* Cs3KAu2P2 [Pm], neutral F interstitial, 32-atom cell, from the pure elements: SevenNet-l3i5 (machine-learned potential) formation energy -4.2 eV
* Nb2PtAl3 [R-3m]: DFT-r2SCAN lattice constant a 5.181 Å, lattice constant c 12.12 Å, density 8.165 g/cm³, mean distance to the nearest neighbour 2.646 Å, mean distance from Nb to its 16 nearest neighbours 3.026 Å
* Sr6SeTe5 [C2/m], neutral selenium antisite on the tellurium site (Se(Te)) (site 3 of 3), 36-atom supercell, referenced to the pure elements: optB86b-vdW (remark: doubtful: it includes the strain energy of another functional's geometry) formation energy -0.5 eV
* Sc3AgAl3Ge2(10-10) surface [P-62m], 17.5 Å thick: BLYP (remark: doubtful: it includes the strain energy of another functional's geometry) surface energy 0.7 J/m²
* TiNi2ZnAl4 [I4/mmm], substitutional zirconium on the titanium site (Zr(Ti)), sublattice concentration 1/4: PET-MAD-S 1.6 (machine-learned potential) substitution energy -0.3 eV
* TaNb2Si6 [C222], substitutional gallium on the silicon site (Ga(Si)) (next to 2 Nb, 9 Si and 3 Ta), sublattice concentration 1/24: DFT-HSE06 density of states within about 0.4 eV of the Fermi level 0.243 states/eV per atom
* AsP [P2_1/m]: r2SCAN+D4 volume 24 Å³ per atom
* RbK4F5 [C2/m]: SevenNet-l3i5 (machine-learned potential) lowest optical phonon at the zone centre (negative if imaginary) 67.80 cm⁻¹
* Sc4TiO4Se4(110) surface [C2/m], 10.1 Å thick: DFT-HSE06 (remark: doubtful: it includes the strain energy of another functional's geometry) surface energy 0.6 J/m²
* MgV2O2F8 [C2/m]: HSE06+D3(BJ) theoretical band gap 5.4 eV
* MgVF6 [R-3], neutral vacancy on the magnesium sublattice (v(Mg)), 32-atom host supercell: DFT-PBEsol density of states within about 0.4 eV of the Fermi level 0.308 states/eV per atom, spin polarisation near the Fermi level 93.39 %, net spin moment of the cell 2 μB, largest spin moment on one atom 0.730 μB
* Zr2RuZn(110) surface [P4/mmm], 4.6 Å thick: HISS density of states within about 0.2 eV of the Fermi level 0.907 states/eV per atom